First-principles data

[DFT-HSE06] orthorhombic K2 Pb1 Te2 [Cmc21]: calculated minimum direct energy gap = 1.70 eV, calculated SOC-corrected band gap = 1.08 eV
[DFT-HSE06] orthorhombic Ra4 S8 Si1 Sn1 [Pmc21]: calculated minimum direct energy gap = 3.44 eV
[DFT-HSE06] rhombohedral Ba2 I1 P1 [R-3m]: calculated minimum direct energy gap = 1.98 eV
[DFT-HSE06] orthorhombic O3 Sr1 Zn2 [Immm]: calculated minimum direct energy gap = 3.65 eV